DFT results

| compound | space group | system | theory | computed band gap [eV] | measured |
|---|---|---|---|---|---|
| Ba₂OsMoO₆ | Fm3̄m | - | r2SCAN+U | 0.8 | - |
| β-Mg3As2 | P-3m1 | - | HSE06 hybrid DFT | 1.5 | Mg3As2 (cubic, Ia-3): band gap 2.6 eV |
| lithium tungsten oxide | I4/mmm | - | HSE06 hybrid DFT | 1.7 | Li2WO4 (R-3): optical gap 4.1 eV (direct allowed Tauc fit, UV-Vis Kubelka-Munk Tauc plot) |
| BaAl₂SiTe₆ | P1 | - | HSE06 hybrid DFT | 2.3 | - |
| Cs₂CuPaS₄ | Fddd | - | HSE06 hybrid DFT | 2.3 | - |
| RbCrTi₃O₈ | Cm | - | HSE06 hybrid DFT | 3.5 | - |
| AgAl3Te5 | C2 | - | HSE06 hybrid DFT | 2.4 | - |
| ordered LiGa₀.₅Al₀.₅O₂ | Pmn2₁ | start: r²SCAN | GW (G0W0 from r2SCAN) | 7.0 | - |
| MnSbO4 | P21/c | - | r2SCAN+U | 1.2 | - |
| B₉O₁₃Cl | C2 | - | r2SCAN+rVV10 | 5.7 | - |
| ScTiFeSi₂ | C2/m | - | r2SCAN meta-GGA | 0.0 | - |
| Fe₃Ni₄As₄ | P4̄3m | - | r2SCAN meta-GGA | 0.0 | - |